Computed values

amorphous HfO2 with 6.7 OH per 100 Å² of surface, reaction [C5H13O2Si]* + MoCl5 → Cl* + [C5H13O2Si]MoCl4* at a full inhibitor layer of trimethoxy(propyl)silane (bound by Si(nPr)(OMe)3 + H* → SiC5H13O2* + CH4O; 2.5 per nm²), 1.19 nm² supercell; HSE06-D3(BJ)//r2SCAN+rVV10 (remark: not checked against measurements; its electronic state is in doubt; one patch of a glass that a learned potential made); reaction energy (from the separated reactants to the adsorbed products) 0.27 eV
methylated a-SiO2 slab modeling SiOCH, bearing 2.8 Si-CH3 groups and 1.4 OH groups per nm², reaction O-[C3H9Si]* + NiCp2 → O-Ni(C5H5)* + [C3H9Si]C5H5 (NiCp2 = bis(cyclopentadienyl)nickel) at a full inhibitor layer of (dimethylamino)trimethylsilane (bound by SiMe3(NMe2) + H* → SiC3H9* + C2H7N; 0.7 per nm²), 1.45 nm² supercell; optB88-vdW//r2SCAN+rVV10 (remark: not checked against measurements; one patch of a glass that a learned potential made; the slab may have a lower form); reaction energy (from the separated reactants to the adsorbed products) 0.65 eV
TiN(111) with a complete layer of O on the next layer's N sites and H on every third O, carrying the product of O-H* + MoO2Br2 → O-MoO2Br* + HBr, reaction MoO2Br* + H2 → MoHO2* + HBr, 0.93 nm² supercell; rev-vdW-DF2//r2SCAN+rVV10 (remark: not checked against measurements; a structure isn't fully relaxed); reaction energy (from the separated reactants to the adsorbed products) 1.13 eV; reaction energy (from the separated reactants to the separated products) 1.43 eV; desorption energy of the gaseous product 0.30 eV
clean (0001) surface of ruthenium, reaction Rh(acac)3 → Rh(acac)2* + acac* (Rh(acac)3 = tris(acetylacetonato)rhodium), 1.57 nm² supercell; RPBE//r2SCAN+rVV10 (remark: not checked against measurements); reaction energy (from the separated reactants to the adsorbed products) 0.80 eV
clean (111) surface of copper, reaction Si(NCO)4 → Si(NCO)3* + NCO*, 0.88 nm² supercell; r2SCAN+rVV10 (remark: not checked against measurements); reaction energy (from the separated reactants to the adsorbed products) -1.02 eV
clean (110) surface of tungsten, reaction [C6H13F3NSi]* + Hf(NMe2)4 → NMe2* + [C6H13F3NSi]Hf(NMe2)3* (Hf(NMe2)4 = tetrakis(dimethylamido)hafnium) at a full inhibitor layer of (dimethylamino)dimethyl(3,3,3-trifluoropropyl)silane (bound by SiMe2(C2H4CF3)(NMe2) → SiC6H13NF3* + CH3*; 1.3 per nm²), 1.48 nm² supercell; optB88-vdW//r2SCAN+rVV10 (remark: not checked against measurements; other bonds change too; the reference layer relaxed to a lower form); reaction energy (from the separated reactants to the adsorbed products) -0.56 eV